formula  space group  theory  remark  result  lab value
Cs<sub>3</sub>Co<sub>2</sub>O<sub>5</sub>  P2<sub>1</sub>2<sub>1</sub>2<sub>1</sub>, No. 19  r²SCAN+U  -  density 4.81 g/cm³; energy above competing phases 44 meV/atom  -
Fe<sub>3</sub>VO<sub>6</sub>  C2/m, No. 12  r²SCAN+U  -  volume 11.0 Å³/atom  -
Na<sub>2</sub>Ta<sub>2</sub>W<sub>7</sub>H<sub>11</sub>  I-4m2, No. 119  r2SCAN  -  volume 10.3 Å³/atom  -
EuSi<sub>2</sub>  I4<sub>1</sub>/amd, No. 141  r2SCAN  -  magnetic moment 0.00 μB/atom  -
ordered Hf<sub>0.5</sub>Zr<sub>0.5</sub>Ni  Pmma, No. 51  r2SCAN  -  formation energy -0.48 eV/atom  -
KPt<sub>2</sub>As<sub>2</sub>  P4/nmm, No. 129  r2SCAN  -  magnetic moment 0.00 μB/atom  -
BaInAl  P-6m2, No. 187  r2SCAN  -  theoretical band gap 0.00 eV  -
AgGaTe<sub>2</sub>  P-4m2, No. 115  r²SCAN+rVV10  -  formation energy -0.27 eV/atom  AgGaTe2 (I-42d): formation enthalpy -119.6 kJ/mol, or -0.3099 eV/atom (298 K, EMF)
Ti<sub>4</sub>H<sub>3</sub>  P-43m, No. 215  r2SCAN  -  magnetic moment 0.00 μB/atom  -
MnTaTe<sub>4</sub>  P-3m1, No. 164  r²SCAN+rVV10  the magnetic order is undecided  magnetic moment 0.55 μB/atom  -
Cr<sub>2</sub>O<sub>5</sub>  Pmmn, No. 59  r²SCAN+U  -  theoretical least direct gap 1.63 eV  -
LiCr<sub>3</sub>O<sub>8</sub>  C2/m, No. 12  r2SCAN  -  formation energy -2.03 eV/atom  -
LiMgN  P4<sub>2</sub>/mmc, No. 131  an optimally tuned hybrid (PBE-based)  -  theoretical excess of the least direct gap over the band gap, by the optimally tuned hybrid 0.01 eV; tuned share of exact exchange at short range 25.2 %; spread of the Wannier function that it's tuned on 1.52 Å²  -
YbAs<sub>2</sub>O<sub>4</sub>Cl  Pnc2, No. 30  r2SCAN  -  formation energy -1.97 eV/atom  -
SbBO<sub>2</sub>F<sub>2</sub>  Cc, No. 9  r²SCAN+D4  -  theoretical band gap 4.50 eV  -
BeCl<sub>2</sub>  Pn-3m, No. 224  r²SCAN0  -  magnetic moment 0.00 μB/atom  -
DyLuS<sub>3</sub>  R32, No. 155  r2SCAN  4f moments left out  magnetic moment 0.00 μB/atom  -
ZnHfN<sub>2</sub>  P6<sub>3</sub>mc, No. 186  r²SCAN+rVV10  -  formation energy -1.23 eV/atom  -
Rh2TaSbO8  Imm2  r2SCAN  -  formation energy -1.74 eV/atom  -
La<sub>3</sub>NiAs<sub>5</sub>  P6<sub>3</sub>/mcm, No. 193  r2SCAN  -  density 6.86 g/cm³; energy above competing phases 202 meV/atom; cohesive energy 4.54 eV/atom; states at Fermi level 0.38 per eV per atom  -
cubic LaAlO<sub>3</sub>  Pm-3m, No. 221  PBE  -  density 6.41 g/cm³; energy above competing phases 8 meV/atom; cohesive energy 6.67 eV/atom  LaAlO3 (perovskite, R-3c): density 6.532 g/cm³ (from unit-cell volume)
Ca<sub>2</sub>FeIrO<sub>6</sub>  C2/m, No. 12  r2SCAN  -  largest atomic moment 3.75 μB; magnetisation 0.00 T; size of the spin polarisation at Fermi level 0.0 %; lead of parallel spins over the best other order -29 meV per magnetic atom  -
BaBi<sub>2</sub>O<sub>4</sub>  P2<sub>1</sub>/m, No. 11  r2SCAN  -  formation energy -1.74 eV/atom  -
ZrCuSn  P6<sub>3</sub>mc, No. 186  r2SCAN  -  bulk modulus 112 GPa  -
Hf3Zr2CoSb3  P63/mcm  r²SCAN+rVV10  -  magnetic moment 0.00 μB/atom  -
K2Ag4Cr3O12  P1  PBEsol  -  formation energy -1.38 eV/atom  -
Ra<sub>3</sub>FeIrO<sub>7</sub>  I4mm, No. 107  r²SCAN+U  -  magnetic moment 0.00 μB/atom  -
SrMgSnS4  Ama2  HSE06  -  theoretical band gap 3.63 eV  -
NaLuF4  P3  r²SCAN0  -  volume 11.4 Å³/atom  -
TcF<sub>6</sub>  R-3m, No. 166  r²SCAN+rVV10  -  formation energy -2.13 eV/atom  -
ThCs2Br6  Fm-3m, cubic  PBE  -  formation energy -1.87 eV/atom  -
BaAuGe<sub>3</sub>  I4mm, No. 107  PBE  -  formation energy -0.47 eV/atom  -